With r²SCAN+rVV10, we obtain for Pnma TiSi(210) on Fddd TiGe2(111) a work of separation of 2.44 J m-2, a shortest interatomic distance across the interface of 2.47 Å and a V_CPD of 0.0241 eV.